How well do first-principles methods describe Cs2LiGdCl6 double perovskite?

Lattice constant a
- calculated, PBE+U: 10.68 Å
- lab: 10.534 Å (elpasolite (cubic K2NaAlF6 type), powder X-ray diffraction)